Calculated properties

At the r²SCAN level, a substitutional palladium impurity at the silicon site in β-Si₃N₄ (P6₃/m, #176) (remark: this charge state isn't settled) shows a distance from the Pd atom to its nearest neighbour, N (charge 0) of 1.90 Å, a displacement of the Pd atom from the lattice site (charge 0) of 0.28 Å, a distance from the Pd atom to its nearest neighbour, N (charge -1) of 1.97 Å, a displacement of the Pd atom from the lattice site (charge -1) of 0.17 Å, a distance from the Pd atom to its nearest neighbour, N (charge -2) of 2.04 Å and a displacement of the Pd atom from the lattice site (charge -2) of 0.22 Å.